DFT (r2SCAN) predicts that the H_{i}-S_{C} complex in cubic diamond (C) (charge 0, Cs symmetry, local vibrational mode: the highest of 3, mainly a stretch of S-H) has an anharmonic fundamental wavenumber without mode coupling of 3063 cm^-1, a first overtone ν02 (anharmonic) of 6047 cm^-1, an anharmonic fundamental wavenumber with deuterium substituted for hydrogen of 2207 cm^-1, a ν(H)/ν(D) (anharmonic) of 1.388 and a relative frequency shift due to anharmonicity Δν_anh/ν_harm of -2.5 %.